Simulation summary

Ge-III, neutral V(Ge) center (site 1 of 2), 24-atom host supercell, chemical potentials taken from the elemental phases by DFT-PBE => formation enthalpy 1.88 eV
InAl3N4 (space group P3m1), neutral N vacancy (site 1 of 4), 32-atom cell, from the pure elements by MACE-MPA-0 (machine-learned potential) => formation enthalpy 5.17 eV
Sn3Si4Ge7 (space group I-4m2, #119), neutral Ge(Si) center (site 2 of 2), 28-atom host supercell, chemical potentials taken from the elemental phases by DFT (LDA) (remark: doubtful: it includes the strain energy of another functional's geometry) => formation enthalpy -0.18 eV
AuSn2 (space group Fm-3m), neutral Sn interstitial, 24-atom cell, Sn-rich by PET-MAD-S 1.6 (machine-learned potential) => formation enthalpy 2.22 eV
Ba2ZrTiO6 (space group P4mm), neutral O vacancy (next to 2 Zr), 30-atom cell, from the pure elements by MACE-MPA-0 (machine-learned potential) => formation enthalpy 5.96 eV
δ′-NbN (space group P63/mmc), neutral N vacancy, 36-atom cell, N-rich by DFT (LDA) (remark: doubtful: it includes the strain energy of another functional's geometry) => formation enthalpy 4.15 eV
WMo3S4Te4 (space group Pm, #6), neutral V(S) center (site 1 of 4), 24-atom host supercell, chemical potentials taken from the elemental phases by r²SCAN+rVV10 (remark: doubtful: it includes the strain energy of another functional's geometry) => formation enthalpy 3.84 eV
Ga2AlP3 (space group P3m1, #156), neutral V(Ga) center (site 3 of 4), 48-atom host supercell, chemical potentials taken from the elemental phases by MS2 (remark: doubtful: it includes the strain energy of another functional's geometry) => formation enthalpy 4.40 eV
CdHgTe2 (space group R3m, #160), neutral Hg(Te) center (next to 1 Cd and 3 Hg), 28-atom host supercell, chemical potentials taken from the elemental phases by WC (remark: doubtful: it includes the strain energy of another functional's geometry) => formation enthalpy 2.99 eV
Pb2SSe (space group R-3m, #166), neutral Se(Pb) center, 28-atom host supercell, chemical potentials taken from the elemental phases by DFT-PBE (remark: doubtful) => formation enthalpy 2.12 eV
Ti2NbN3 (space group I4/mmm, #139), neutral V(N) center (next to 4 Nb and 2 Ti), 30-atom host supercell, chemical potentials taken from the elemental phases by DFT-PBE => formation enthalpy 1.72 eV
Hf3TiO8 (space group C222), neutral O vacancy (site 1 of 3), 36-atom cell, from the pure elements by optB86b-vdW (remark: doubtful: it includes the strain energy of another functional's geometry) => formation enthalpy 6.45 eV
Ge2As2Te5 (space group P-3m1, #164), neutral V(As) center, 36-atom host supercell, chemical potentials taken from the elemental phases by PET-OMAD-S (machine-learned potential) (remark: doubtful: it includes the strain energy of another functional's geometry) => formation enthalpy 0.58 eV
GeSi5N8 (space group I-4, #82), neutral V(N) center (next to 1 Ge and 2 Si), 28-atom host supercell, chemical potentials taken from the elemental phases by PET-OMat-S (machine-learned potential) => formation enthalpy 3.59 eV
Ge3N4 (space group P31c, #159), neutral V(N) center (site 3 of 4), 28-atom simulation cell, Ge-rich chemical potentials by BLYP (remark: doubtful: it includes the strain energy of another functional's geometry) => formation enthalpy 2.17 eV
WAl4 (space group P1), neutral Al vacancy (site 1 of 7), 30-atom cell, W-rich by DFT-PBEsol (remark: doubtful: it relaxed to a cell whose proportions differ from the given one's by over 8%) => formation enthalpy 2.93 eV
HfZrTiN3 (space group P3m1, #156), neutral V(Hf) center, 24-atom host supercell, chemical potentials taken from the elemental phases by PET-OMat-S (machine-learned potential) => formation enthalpy 2.84 eV
α-Si3N4, neutral N(i) center, 28-atom simulation cell, N-rich chemical potentials by DFT-PBEsol => formation enthalpy 4.83 eV
Ge3Si3N8 (space group P-6, #174), neutral V(Ge) center, 28-atom host supercell, chemical potentials taken from the elemental phases by SevenNet-l3i5 (machine-learned potential) => formation enthalpy 8.74 eV
VWMoSi6 (space group Fmm2, #42), neutral v(Si) center (next to 1 Mo, 5 Si, 3 V and 1 W), 27-atom host supercell, chemical potentials taken from the elemental phases by r²SCAN+SOC (remark: doubtful: it includes the strain energy of another functional's geometry) => formation enthalpy 3.06 eV
LiNbO3-type LiTaO3, neutral O(i) center, 40-atom host supercell, chemical potentials taken from the elemental phases by DFT-PBEsol => formation enthalpy 1.60 eV
GeSi4C (space group P3m1), neutral Si vacancy (site 3 of 4), 24-atom cell, from the pure elements by MACE-MPA-0 (machine-learned potential) => formation enthalpy 2.67 eV
B27 TiSi, neutral Ti(i) center, 32-atom simulation cell, Ti-rich chemical potentials by DFT-PBE => formation enthalpy 5.22 eV
HfPtSi (space group F-43m), neutral Hf vacancy, 24-atom cell, from the pure elements by DFT-PBEsol => formation enthalpy 5.34 eV
Y2ScAlO6 (space group R-3, #148), neutral V(Y) center, 40-atom host supercell, chemical potentials taken from the elemental phases by MACE-MPA-0 (machine-learned potential) => formation enthalpy 11.08 eV
Mg2CdZn3O6 (space group Cm, #8), neutral V(O) center (site 6 of 6), 24-atom host supercell, chemical potentials taken from the elemental phases by DFT-PBE => formation enthalpy 4.31 eV
Ta2NbC3 (space group P-3m1, #164), neutral N(i) center, 24-atom host supercell, chemical potentials taken from the elemental phases by DFT (LDA) (remark: doubtful: it includes the strain energy of another functional's geometry) => formation enthalpy 3.10 eV
Ba2ZrSnO6 (space group P4/mmm, #123), neutral Cu(i) center, 30-atom host supercell, chemical potentials taken from the elemental phases by DFT-PBEsol => formation enthalpy 4.64 eV
RuRhAl (space group I4mm, #107), neutral V(Ru) center, 27-atom host supercell, chemical potentials taken from the elemental phases by SCAN (remark: doubtful: it includes the strain energy of another functional's geometry) => formation enthalpy 0.90 eV
WMoSeTe3 (space group P3m1, #156), neutral Se(Te) center (site 2 of 3), 24-atom host supercell, chemical potentials taken from the elemental phases by DFT-PBE (remark: doubtful: it includes the strain energy of another functional's geometry) => formation enthalpy -0.75 eV
lautite (CuAsS) (space group Pnma, #62), neutral Cu(S) center, 24-atom host supercell, chemical potentials taken from the elemental phases by DFT-r2SCAN => formation enthalpy 2.84 eV
GaAl7As8 (space group C2/m), neutral Al interstitial, 32-atom cell, from the pure elements by DFT-PBEsol => formation enthalpy 0.96 eV